DFT-r2SCAN run on HBO2 (P41) finished: density = 2.65 g/cm³, cohesive energy = 5.44 eV/atom; vs expt.: HBO2 (cubic, P-43n): density 2.487 g/cm³ (single crystal)
r²SCAN+U run on NiMn2F6 (R3) finished: calculated least direct gap = 3.46 eV
DFT-r2SCAN run on strontium nickelate (SrNiO3) (I4/mcm) finished: density = 5.88 g/cm³, energy above competing phases = 202 meV/atom, cohesive energy = 4.74 eV/atom, states at Fermi level = 0.51 per eV per atom
r²SCAN+U run on Mn2O3 (Immm) finished: formation energy = -1.92 eV/atom; vs expt.: Mn2O3 (phase not stated): formation enthalpy -971 kJ/mol (298 K)
DFT-r2SCAN run on EuMn2Sb2 (P-3m1) finished: shear modulus = 28 GPa, Young's modulus = 69 GPa
r²SCAN+U run on NiTeO4 (P21212) finished: calculated band gap = 0.75 eV
DFT-HSE06 run on Rb2KAlF6 (P-3m1) finished: calculated least direct gap = 7.38 eV, density = 2.73 g/cm³, energy above competing phases = 52 meV/atom; vs expt.: Rb2KAlF6 (elpasolite, Fm-3m): density 3.554 g/cm³ (single crystal, 293 K, X-ray density, single-crystal X-ray diffraction)
DFT (HSE06) run on Ni2InRuO6 (R3), start: HSE06 finished: band gap of the HSE06 run from which G0W0 starts = 1.79 eV